Calculated properties

We ran CCSD(T)//ωB97X-D3(BJ) on the gas-phase ion-pair formation e⁻ + SbCl2(NHMe) → SbCl(NHMe)⁺ + Cl⁻ + e⁻ (remark: not checked against measurements) and found that its thermochemical threshold E$_{th}$(0 K) is 6.94 eV.

When an O vacancy with one H inside, in amorphous GaZnO (cation ratio Ga:Zn = 1:1) (site neighbors: 2 × Ga and 2 × Zn, 4-site mean, Fermi level: CBM, references: ½O$_{2}$, ½H$_{2}$) is calculated with DFT-HSE06 (remark: a learned potential made the glass; not checked against measurements; some of its traps are shallow in r2SCAN, and may ionise in a larger cell), the defect formation energy E^f[X^q] for q = -1 is 4.43 eV.

When an additional Ga atom in organosilicate glass (SiCOH) with a 25% fraction of CH$_{2}$ bridging groups (mean of per-cell minimum-energy sites) is calculated with HSE06 on r2SCAN geometries (remark: not checked against measurements; the glass is a bond-switching model), the trap level E$_{t}$ − E$_{v}$ (3+/+) is 0.29 eV and the trap level E$_{t}$ − E$_{v}$ (+/0) is 4.25 eV.

We ran r2SCAN ΔSCF on r2SCAN+rVV10 geometries on an O atom (bonded to H and C; donating an H bond to O) of intact adsorbed acetic acid on OH-terminated amorphous HfO$_{2}$ (6.7 OH nm⁻²) (θ = 0.84 nm⁻²) (remark: its lab check passed, but had no case like this; one small patch, and a learned potential made the glass) and found that its O 1s XPS binding energy referred to the vacuum level of the surface before adsorption and calibrated to a single measured peak is 538.24 eV, its O 1s relative binding energy (substrate line set to zero) is 3.89 eV, its initial-state component of the O 1s binding energy shift with respect to the substrate line is 2.51 eV and its final-state contribution to the O 1s core-level shift relative to the substrate peak is 1.38 eV.

We ran r2SCAN+rVV10//rev-vdW-DF2 on CH$_{3}$I(ads) → CH$_{3}$(ads) + I(ads) on Si-terminated tetragonal WSi$_{2}$(112) (remark: the same calculation in rev-vdW-DF2 missed its lab check) and found that its barrier height from the adsorbed reactant to the transition state is 0.44 eV and its energy of the activated complex relative to the reactant in the gas phase is -0.16 eV.

We ran RPBE//rev-vdW-DF2 on the elementary step SiH$_{2}$N(CH$_{3}$)$_{2}$* + * → SiHN(CH$_{3}$)$_{2}$* + H* on Mo(111) (remark: not checked against measurements) and found that its reaction energy relative to isolated adsorbed species, without coadsorbate interactions is -0.21 eV.

When the reaction Ru(C6H6)(chd) → C12H13Ru* + H* (by C-H scission; Ru(C6H6)(chd) = (benzene)(1,3-cyclohexadiene)ruthenium) at a full inhibitor layer of acetic acid (bound by AcOH → C2H3O2* + ½ H2; 7.6 per nm²), less one molecule per cell, on Ru (0001), bare (simulation cell cross-section 1.57 nm²) is calculated with rev-vdW-DF2//r2SCAN+rVV10 (remark: not checked against measurements), the E$_{TS}$ − E(separated reactants) is 2.19 eV, the E$_{TS}$ − E$_{IS}$, with the adsorbed state as initial state (IS) is 2.64 eV, the ΔE$_{TS}$, inhibited minus uninhibited surface, each at its best site is 4.81 eV and the ΔE$_{rxn}$ (separated reactants → adsorbed products) is 1.72 eV.

When substitutional carbon on the silicon site neighboring substitutional phosphorus on the silicon site in quartz (SiO$_{2}$) (P3$_{2}$21, no. 154) (charge 0, spin 1/2, about C1 symmetry, nucleus: Si with 4 O at 1.61 to 1.63 Å, 2.7 Å from the atom with the most spin) is calculated with r2SCAN on HSE06 geometries (remark: this charge is never the stable one; the isotropic part lacks core polarization), the A$_{iso}$(²⁹Si) is -4.12 MHz and the axial spin-dipolar term b of the ²⁹Si A-tensor (A∥ = a$_{iso}$ + 2b) is -1.44 MHz.